First-principles data

Si2H6 adsorbed on fluorinated wurtzite ZnO(10-10), with 11.9 F per nm², coverage 0.75 per nm², intact by r²SCAN+rVV10 (remark: the surface is metastable, as it has a lower form; at best metastable, as a reacted form is lower in r2SCAN+rVV10) → min. d(H–Zn), adsorbate H to surface Zn 2.11 Å, largest Si-H bond length change upon adsorption 0.025 Å, largest adsorption-induced change in Si-Si bond length 0.005 Å